Simulation summary

When Cr2O6W (P42/mnm) is measured, the ordered moment is 2.14 μB (for Cr, 4.2 K). Calculations on inverse trirutile Cr$_{2}$O$_{6}$W in P4$_{2}$/mnm with r²SCAN+U+rVV10 yield a site magnetic moment (max.) of 2.39 μB, a saturation magnetisation μ_0M_s of 0.00 T and an energy change from FM to the most stable non-FM ordering of -11 meV per magnetic atom.
Calculations on fergusonite LuNbO4 in C2/c with Boltzmann equation in r²SCAN yield a Wigner coherence term as a fraction of the total lattice thermal conductivity at 300 K (r2SCAN, Boltzmann transport) of 8.47 %, a highest-to-lowest directional ratio of lattice thermal conductivity κ$_{l}$ at 300 K obtained by solving the BTE with r2SCAN force constants of 1.37, a r2SCAN BTE phonon thermal conductivity κ$_{ph}$ in the direction of poorest heat conduction at 300 K of 4.03 W/(m K), an average frequency-normalised phonon linewidth at 300 K (Boltzmann transport, r2SCAN) of 2.55 %, a directionally averaged lattice thermal conductivity κ$_{L}$ at 300 K from the r2SCAN phonon BTE of 4.92 W/(m K) and an average lattice thermal conductivity at 300 K for a grain size of 20 nm (r2SCAN) of 2.7 W/(m K).